First-principles data

Crystal  Symmetry  Method  Result
C15H10BrClO3S  P-1, triclinic  r²SCAN+rVV10  electron mass (at 20° from [110]) 5.3 m_e; electron mass (at 29° from [1−11]) 9.3 m_e; electron mass (at 11° from c) 11 m_e
ZnNa3B5O10  P2_1/c, monoclinic  DFT (r2SCAN)  electron mass (along [10−1]) 0.50 m_e; electron mass (at 12° from [101]) 0.59 m_e; electron mass (along b) 0.61 m_e